Within r2SCAN, a (10-10) film of TaMoFe4 (about 8 Å thick) (remark: doubtful) is found to have an average DOS within approximately ±0.2 eV of the Fermi level of 1.014 states/eV per atom, a DOS spin polarization near E_F of -7.52 % and a highest spin magnetic moment among all atomic sites of 2.810 μ_B.

Within r2SCAN, Hf2CuGe2 (C2/m) is found to have an average DOS within approximately ±0.2 eV of the Fermi level of 0.374 states/eV per atom.

CuPdSc(100) surface (No. 63) (8.5 Å thick layer) was studied in r2SCAN, where its average DOS within approximately ±0.2 eV of the Fermi level equals 0.605 states/eV per atom.

Within r2SCAN-L, ordered TiTa0.5Nb1.5(010) surface (No. 2) (10.7 Å thick layer) is found to have an average DOS within approximately ±0.2 eV of the Fermi level of 1.451 states/eV per atom.

A freestanding sheet of PdTiZr2Te8 (No. 6) (number of layers: 2) was studied in rVV10, where its average DOS within approximately ±0.2 eV of the Fermi level equals 0.404 states/eV per atom.

Bi3Pd2Sr2 (No. 12) was studied in WC, where its average DOS within approximately ±0.2 eV of the Fermi level equals 0.494 states/eV per atom.

A film, in (10-10) orientation, of CaSr4Ba7 (≈12-Å-thick layer with the outermost Ba substituted by Eu, indices in the ordered crystal's lattice basis) was studied in r2SCAN, where its average DOS within approximately ±0.2 eV of the Fermi level equals 0.921 states/eV per atom, its DOS spin polarization near E_F equals 5.35 % and its highest spin magnetic moment among all atomic sites equals 7.467 μ_B.

Within r2SCAN+D3(BJ), Zn3CuHf4(110) surface (No. 123) (9.1 Å thick layer) is found to have an average DOS within approximately ±0.2 eV of the Fermi level of 0.954 states/eV per atom.